First-principles data

r2SCAN+rVV10 predicts that titanium-doped wurtzite ZnO (4.17% of the cation sites) with 4.17% compensating cation vacancies (zero stress, one Zn44Ti2O48 special quasirandom structure (SQS)) has an average internal cell parameter u, in units of c of 0.3820.